According to DFT-PBEsol, a film with its surfaces parallel to the (100) planes of ZrO₂ (zirconium oxide) (about 7 Å thick) has a computed energy band gap of 3.43 eV.

According to DFT-PBE, ZrTi2NbN4 (R3m) (remark: doubtful: it includes the strain energy of another functional's geometry) has an E_f of -1.56 eV per atom.

According to WC, CeRh₂P₂ (cerium rhodium phosphide) (P4/nmm) has a N(E) within ~0.2 eV of E_F of 0.916 states/eV per atom.

According to TPSS, Y₄HfTi₂SnO₁₄ (C2/m) has an effective mass of electrons of 1.64 m_e.

According to DFT-PBEsol, a (0 0 1)-oriented surface of ZnBi intermetallic (Pbca) (8.3 Å film) has a mean nearest-neighbour (NN) spacing of 2.618 Å, a distance between the top and bottom atomic planes of the slab of 6.244 Å and a shortest interatomic distance of 2.522 Å.

According to r2SCAN+rVV10, poitevinite (H₂CuSO₅) has a largest local spin magnetic moment μ_spin of 0.710 μB.

According to DFT-r2SCAN, a (112̄0)-oriented surface of MgCd₂SeTe₂ (P3m1) (6.7 Å film) has a valence band maximum below the vacuum level of 5.72 eV.

According to LAK, PbSn₃O₄ (lead tin oxide) (Amm2) has a computed minimum direct band gap of 2.046 eV.